PBE predicts that Pd (space group Fm-3m) (remark: doubtful) has a density of states within about 0.4 eV of the Fermi energy of 1.608 states/eV per atom.
PBE+D3(BJ) predicts that ZrNbSn4S6Se6 (space group P3m1) (remark: doubtful: the cell and its end members may not have kept one structure) has an energy relative to the composition-weighted average of NbSn2S3Se3 and ZrSn2S3Se3 in their P3m1 forms of 3.280 meV atom⁻¹.
MACE-MPA-0 (machine-learned potential) gives HfTiGa2As2 (space group C2) a min. optical phonon freq. at Γ (imag. as negative) of 53.77 cm^-1.
LDA gives the (100) surface of D022 VAl3 (space group I4/mmm) (7.5 Å film) a density of states within about 0.2 eV of the Fermi energy of 0.778 states/eV per atom, a spin polarization near the Fermi level of 0.90 % and a maximum spin magnetic moment on a single atom of 0.408 μB.
PBE+D3(BJ) predicts that Ga2TeSe (space group P-3m1, No. 164) has a cell length a of 3.934 Å and a cell length c of 16.26 Å.
LDA predicts that hexagonal molybdenum monophosphide(11-20) (11.2 Å thick film) has a work function Φ of 4.83 eV.
PBEsol gives Ge2Se3S (space group P1, No. 1) (remark: doubtful: the cell and its end members may not have kept one structure) an energy relative to the composition-weighted average of GeSe2 and GeS2 in their Fdd2 forms of 0.998 meV atom⁻¹.
r2SCAN gives Pb2GeSi5 (space group Cmm2, No. 35) a density of states within about 0.4 eV of the Fermi energy of 0.064 states/eV per atom.